Calculated properties

DFT-LDA gives IrPd2NiGe2 [P-4m2, no. 115] (ε_[001] = +1.6%, uniaxial) an electronic density of states near the Fermi level (within about 0.2 eV) of 0.391 states/eV per atom.
revTPSS predicts that ZrPtGe2 [Pmc21, no. 26] has an electronic density of states near the Fermi level (within about 0.2 eV) of 0.487 states/eV per atom.
DFT-LDA predicts that B1 hafnium nitride has an electronic density of states near the Fermi level (within about 0.2 eV) of 0.291 states/eV per atom and an average Fermi velocity of 11.29 10⁵ m/s.
GGA-PBEsol gives PtCoCuAl [Pmmm] (at 9 GPa) an electronic density of states near the Fermi level (within about 0.2 eV) of 0.841 states/eV per atom, a spin polarisation in the vicinity of the Fermi level of -64.91 % and a maximum site-projected spin moment of 0.749 Bohr magnetons.
GGA-PBE gives Zn2FeSi [Fm-3m, no. 225] (under 12 GPa) an electronic density of states near the Fermi level (within about 0.2 eV) of 0.826 states/eV per atom, a spin polarisation in the vicinity of the Fermi level of -57.29 % and a maximum site-projected spin moment of 1.496 Bohr magnetons.
DFT-LDA predicts that tetragonal cesium superoxide (under 6 GPa) has an electronic density of states near the Fermi level (within about 0.2 eV) of 1.857 states/eV per atom and an average Fermi velocity of 1.270 10⁵ m/s.
GGA-PBE gives CrMnTe2 [P-3m1] an electronic density of states near the Fermi level (within about 0.2 eV) of 0.617 states/eV per atom, an average Fermi velocity of 3.623 10⁵ m/s, a spin polarisation in the vicinity of the Fermi level of 10.93 %, a maximum site-projected spin moment of 3.816 Bohr magnetons and a total energy with respect to the Pmma structure of 1.42 meV/atom.
GGA-PBEsol gives 15R-SiC [R3m] an electronic density of states near the Fermi level (within about 0.2 eV) of 0.108 states/eV per atom.
LAK gives InGaBi2 [P4/mmm, no. 123] an electronic density of states near the Fermi level (within about 0.2 eV) of 0.485 states/eV per atom and an average Fermi velocity of 10.15 10⁵ m/s.
GGA-PBE gives Na2MnNiO4 [I-4m2, no. 119] an electronic density of states near the Fermi level (within about 0.2 eV) of 0.272 states/eV per atom, a spin polarisation in the vicinity of the Fermi level of 25.99 % and a maximum site-projected spin moment of 3.360 Bohr magnetons.
GGA-PBE predicts that NiCu3 [R-3m, no. 166] has an electronic density of states near the Fermi level (within about 0.2 eV) of 0.535 states/eV per atom and an average Fermi velocity of 5.300 10⁵ m/s.
optB88-vdW gives Ti2CS2 [I4/mmm, no. 139] (-0.5% (001) biaxial strain) (remark: doubtful) an electronic density of states near the Fermi level (within about 0.2 eV) of 0.235 states/eV per atom.